compound & space group & system & functional & remark & result \\
\hline
Ti$_2$NiB$_2$ & Cmmm & - & hybrid DFT (HSE06) & without LO-TO splitting & highest zone-center phonon frequency 864 cm⁻¹ \\
TiAl7 & Fm-3m & - & DFT (PBEsol) & without LO-TO splitting & highest zone-center phonon frequency 341 cm⁻¹ \\
LaAgCuAl3 & P-6m2 & - & DFT (PBEsol) & without LO-TO splitting & highest zone-center phonon frequency 401 cm⁻¹ \\
Ti3N & Cmmm & - & DFT (PBEsol) & - & volume 13.4 Å³ per atom \\
Au$_5$AgZn & P4/mmm & - & PET-OMAD-S (machine-learned potential) & without LO-TO splitting & highest zone-center phonon frequency 215 cm⁻¹ \\
Mg$_6$HfZr$_2$In$_3$ & C2/m & - & DFT (r2SCAN) & - & volume 21.3 Å³ per atom \\
ThTlInF$_6$ & P$\bar{6}$ & under biaxial strain of +3% in the (0001) plane & DFT (r2SCAN) & - & calculated smallest direct gap 2.847 eV \\
NiCu$_2$ & P$\bar{3}$m1 & - & CHGNet 0.3.0 (machine-learned potential) & - & lowest optical phonon at the zone centre (negative if imaginary) 81.13 cm⁻¹ \\
Sc$_3$SbGa$_4$O$_{12}$ & P2 & - & DFT (r2SCAN) & - & mean electron effective mass 0.94 electron masses \\
Cs$_2$GeF$_2$Cl$_4$ & I4/mmm & at 3 GPa & TASK & - & calculated smallest direct gap 4.010 eV \\
Ga$_2$Al$_2$N$_3$As & Cmm2 & with the lattice vectors of Ga$_2$Al$_2$N$_3$P & hybrid DFT (HSE06) & - & calculated smallest direct gap 0.375 eV \\
CaEu5Zn4Ga2 & I4/mmm & - & PET-OMat-S (machine-learned potential) & - & bulk modulus 33 GPa \\
K2PtS2 & Cmc21 & at 1 GPa & hybrid DFT (HSE06) & - & calculated smallest direct gap 2.945 eV \\
LaNbS4 & I41/a & - & evGW@r2SCAN & - & calculated smallest direct gap 2.886 eV \\
BaAgBiTe$_3$ & P2$_1$/m & - & DFT (PBEsol) & - & transverse speed of sound in a polycrystal 1.584 km/s; elastic Debye temperature 163.2 K \\
Ca$_4$TeSeF$_4$ & Cmmm & under biaxial strain of +1% in the (001) plane & PET-OMAD-S (machine-learned potential) & without LO-TO splitting & highest zone-center phonon frequency 358 cm⁻¹ \\
Na$_2$Mg$_2$PAs & P4mm & - & DFT (r2SCAN) & - & formation energy -0.78 eV per atom \\
BaYF$_5$ & P4/mmm & - & DFT (r2SCAN) & - & lowest optical phonon at the zone centre (negative if imaginary) 94.58 cm⁻¹; mean electronic relative permittivity 2.548; long-wavelength refractive index (mean over directions) 1.596; birefringence (extraordinary less ordinary index) -0.025 \\
SrCa$_2$SSe$_2$ & Immm & - & RPA@r2SCAN & - & energy of mixing from Sr3SSe2 and Ca3SSe2 in the Immm structure 13.06 meV/atom \\
CdInBiTe & R3m & - & DFT (PBEsol) & - & lowest optical phonon at the zone centre (negative if imaginary) 24.45 cm⁻¹; lattice thermal conductivity along the c axis at 300 K 3.846 W/(m K) \\
GaAlS$_2$ & Pnma & - & DFT (r2SCAN) & - & mean electron effective mass 0.53 electron masses \\
CuMn$_2$As$_2$O$_8$ & P$\bar{1}$ & with the lattice vectors of CuZn$_2$As$_2$O$_8$ & DFT (r2SCAN) & - & mean distance to the nearest neighbour 1.757 Å; mean distance from the Mn site to its 5 nearest neighbours 2.096 Å \\
SnSi$_4$ & R$\bar{3}$m & - & SCAN & - & calculated band gap 0.29 eV \\
4H-elemental silver & - & uniaxially strained by -1.2% along [11$\bar{2}$0] & hybrid DFT (HSE06) & doubtful & energy relative to the unstrained cell 0.299 meV/atom \\